Simulation summary

Within DFT-r2SCAN, intermetallic U3Ni5Al19 in #63 is found to have a magnetic moment per atom of 0.0 Bohr magnetons per atom.